Within ωB97M-V//ωB97X-D3(BJ), the product complex of the gas-phase ligand exchange Al(N(CH3)2)3 + BH3 → AlH(N(CH3)2)2 + BH2N(CH3)2 (singlet) (remark: not checked against measurements) is found to have a relative enthalpy at 298 K (vs. separated reactants) of -246.9 kJ/mol.
Within HSE06, a missing silicon atom near the interface of pseudomorphic Si0.75Ge0.25 on Si(001) (7.5 Å into Si from interface 1, 4-fold Si-coordinated site) (remark: one site in one model; one charge is only metastable; this method missed its lab check) is found to have a Fermi energy relative to the Si VBM at which charge states +1 and 0 are equally stable of 0.16 eV and a separation of the Si conduction-band bottom from the +1/0 charge-state transition level, E_CBM − ε of 0.97 eV.
gaseous Hf(NH3)⁺ (doublet, cation of: amminehafnium) was studied in ωB97X-D3(BJ), where its Hirshfeld charge on Hf equals 0.62 e, its Hirshfeld charge on the NH3 ligand equals 0.38 e, its unpaired spin population on hafnium from Hirshfeld analysis equals 0.97 and its Hirshfeld spin population on the NH3 ligand equals 0.03.
Within r2SCAN+rVV10//rev-vdW-DF2, *CCO → *C2 + *O on Rh(111) predosed with oxygen to 7.9 atoms nm⁻² (A = 1.01 nm²) (remark: the same calculation in rev-vdW-DF2 missed its lab check on clean surfaces' barriers; the layer rearranges into a higher form than its reference, and a lower one may exist; the search may have missed a lower arrangement of the layer; the slab's lower magnetic state isn't used) is found to have a forward barrier E_a,fwd, referenced to the adsorbed reactant of 3.45 eV, a reverse activation energy relative to the separately adsorbed products of 0.94 eV and a transition-state destabilisation relative to the clean surface, both energies referenced to the gas (positive = less stable) of 1.92 eV.